Calculated properties

According to rev-vdW-DF2, the reaction Hf(NH)I4* → Hf(NH)I3* + I* on Hf/N-terminated HfN(100) (remark: the program warned about an electronic state) has a d_TS(Hf-I), breaking bond of 4.38 angstrom, an absolute value of the transition-state imaginary frequency, frozen slab of 18 cm^-1, a net adsorbate charge at the transition state from Bader analysis of -1.49 e and a change in forward activation energy on including zero-point energy of -0.01 eV.